crystal & symmetry & system & functional & remark & result \\
\hline
YRu2Cd3 & P6/mmm & - & PBEsol+DMFT & - & largest long-lived d-shell local moment in the paramagnetic state 0.309 μB; instantaneous d-shell moment (maximum over sites) 1.495 μB; quasiparticle mass renormalization 1.281 \\
Fe5Zn & Cmmm & - & PBEsol+DMFT & - & largest long-lived d-shell local moment in the paramagnetic state 2.001 μB; instantaneous d-shell moment (maximum over sites) 2.425 μB \\
Ru3CuCo3 & R3m & - & PBEsol+DMFT & - & largest long-lived d-shell local moment in the paramagnetic state 0.636 μB; instantaneous d-shell moment (maximum over sites) 1.623 μB; quasiparticle mass renormalization 1.662 \\
YNiGe2 & Cmcm & - & PBEsol+DMFT & - & largest long-lived d-shell local moment in the paramagnetic state 0.039 μB; instantaneous d-shell moment (maximum over sites) 0.974 μB; quasiparticle mass renormalization 1.086 \\
Fe2B3 & Cmcm & - & PBEsol+DMFT & - & largest long-lived d-shell local moment in the paramagnetic state 0.930 μB; instantaneous d-shell moment (maximum over sites) 1.901 μB; quasiparticle mass renormalization 2.264 \\
ScPd & Cmmm & - & PBEsol+DMFT & doubtful: differences from other cells or methods may come from unequal k-meshes, smearings or other settings & largest long-lived d-shell local moment in the paramagnetic state 0.000 μB; instantaneous d-shell moment (maximum over sites) 0.739 μB; quasiparticle mass renormalization 1.007 \\
MnCoPd2Ni2 & P2/m & -0.75% [010] uniaxial strain & PBEsol+DMFT & - & largest long-lived d-shell local moment in the paramagnetic state 3.613 μB; instantaneous d-shell moment (maximum over sites) 3.760 μB \\
ordered TiI2.5Br0.5 & Amm2 & - & PBEsol+DMFT & - & largest long-lived d-shell local moment in the paramagnetic state 0.691 μB; instantaneous d-shell moment (maximum over sites) 1.547 μB; quasiparticle mass renormalization 1.812 \\
layered perovskite Sr2RuO4 & I4/mmm & - & PBEsol+DMFT & - & largest long-lived d-shell local moment in the paramagnetic state 0.859 μB; instantaneous d-shell moment (maximum over sites) 1.737 μB; quasiparticle mass renormalization 1.961 \\
Fe2Mn & C2/m & +3% uniaxial strain along [010], other dimensions held & PBEsol+DMFT & - & largest long-lived d-shell local moment in the paramagnetic state 0.934 μB; instantaneous d-shell moment (maximum over sites) 2.281 μB; quasiparticle mass renormalization 2.172 \\
TiSn2NbS8 & P3m1 & - & PBEsol+DMFT & - & largest long-lived d-shell local moment in the paramagnetic state 0.228 μB; instantaneous d-shell moment (maximum over sites) 1.683 μB; quasiparticle mass renormalization 1.167 \\
La2OsRu2Ni & C2/m & - & PBEsol+DMFT & - & largest long-lived d-shell local moment in the paramagnetic state 0.096 μB; instantaneous d-shell moment (maximum over sites) 1.538 μB; quasiparticle mass renormalization 1.175 \\
Mo3GaC2 & P63/mmc & - & PBEsol+DMFT & - & largest long-lived d-shell local moment in the paramagnetic state 0.166 μB; instantaneous d-shell moment (maximum over sites) 1.759 μB; quasiparticle mass renormalization 1.113 \\
Hf3Zr3PdSb2 & P-62m & biaxially strained by +1.5% in the (0001) plane & PBEsol+DMFT & - & largest long-lived d-shell local moment in the paramagnetic state 0.017 μB; instantaneous d-shell moment (maximum over sites) 0.892 μB; quasiparticle mass renormalization 1.002 \\
NiPtCuAl3 & Pmm2 & - & PBEsol+DMFT & - & largest long-lived d-shell local moment in the paramagnetic state 0.241 μB; instantaneous d-shell moment (maximum over sites) 0.987 μB; quasiparticle mass renormalization 1.410 \\
TcPt3O6 & Cmmm & biaxially strained by -3% in the (010) plane & PBEsol+DMFT & - & largest long-lived d-shell local moment in the paramagnetic state 0.081 μB; instantaneous d-shell moment (maximum over sites) 1.165 μB; quasiparticle mass renormalization 1.031 \\